compound  theory  energy relative to the initial configuration [eV]
monoclinic HfO<sub>2</sub>(−111) + 1 Cl + 1 O + 3 H (structure 676456)  Ours   (PBEsol)  0.02
Si: silicon with 3 B and 1 Ga added, and 3 Si removed, in charge state −1, structure b48329  Ours   (PBEsol)  0.82
defect structure 393318 in 4H-SiC (Δn_C = +1, Δn_N = +2)  Ours   (PBEsol)  -1.29
ZrO2: monoclinic ZrO2 with 2 H added, structure 93cd65  Ours   (PBEsol)  -0.84
Al2O3: α-Al2O3 with 1 C and 2 H added, structure 6465e3  Ours   (PBEsol)  -6.99
Ru: the Ru(0001) surface with 1 C, 2 N and 2 H added, structure 5b8991  Ours   (PBEsol)  -4.00
TiN: the TiN(001) surface with 1 C, 1 O and 2 H added, and 1 Ti removed, structure 44a53f  Ours   (PBEsol)  -0.07
SiO2: α-quartz with 2 H added, structure 149729  Ours   (PBEsol)  -2.62
GaN: GaN with 2 C added and 1 N removed, structure 397de9  r2SCAN meta-GGA  -0.59
In2O3: In2O3 with 1 Ga, 1 O and 1 H added, and 1 In removed, in charge state +1, structure a7b3e2  Ours   (PBEsol)  -0.32
AlN: AlN with 3 H added, in charge state +1, structure fff845  Ours   (PBEsol)  0.77
Ge: germanium with 2 O added and 1 Ge removed, in charge state −2, structure 96fbc1  Ours   (PBEsol)  -0.38